Simulation summary

Ac2Hg2Sn3 (space group C2/m); Eliashberg theory (on r2SCAN's linear response, with PBEsol's spin-orbit correction); r2SCAN λ⟨ω²⟩ with spin-orbit correction where applied 34 meV²; ω$_{log}$ (r2SCAN, with any SOC correction) 6.7 meV
Cu8Al (space group I4/mmm); r2SCAN; r2SCAN λ⟨ω²⟩ with spin-orbit correction where applied 86 meV²; ω$_{log}$ (r2SCAN, with any SOC correction) 17.9 meV
SrAu$_{2}$Al$_{2}$ (space group P4/nmm); Eliashberg theory (on r2SCAN's linear response, with PBEsol's spin-orbit correction); r2SCAN λ⟨ω²⟩ with spin-orbit correction where applied 140 meV²; ω$_{log}$ (r2SCAN, with any SOC correction) 9.1 meV
CdSc$_{2}$O$_{2}$ (space group I4/mmm); r2SCAN; r2SCAN λ⟨ω²⟩ with spin-orbit correction where applied 242 meV²; ω$_{log}$ (r2SCAN, with any SOC correction) 18.6 meV
Ti4C3N (space group R-3m); r2SCAN; r2SCAN λ⟨ω²⟩ with spin-orbit correction where applied 766 meV²; logarithmic average phonon frequency ω$_{log}$ 46.1 meV